{"compound": "InP", "system": "Be_{In}–P_{In} center, charge state +1, Cs symmetry", "method": "RPBE at r²SCAN's lattice", "remark": "further local modes may be missing; the cell may be too small", "mean distance from Be to 3 P neighbours (for the defect's Be, 64-site cell, one k-point) [Å]": 2.226, "mean distance from P to 4 P neighbours (for the defect's P, 64-site cell, one k-point) [Å]": 2.277}